How well do first-principles methods describe Sm2Ru2O7 pyrochlore?

Lattice constant a
- calculated, PBEsol: 10.19 Å
- expt.: 10.28 Å (pyrochlore)